Calculated properties

1. Pb$_2$ZrTaO$_6$ [R3m, no. 160]: GGA-PBEsol electronic density of states near the Fermi level (within about 0.2 eV) 0.428 states/eV per atom
2. AgAlGeSeS3 [P1]: MACE-MPA-0 (machine-learned potential) heat of formation -0.5 eV atom⁻¹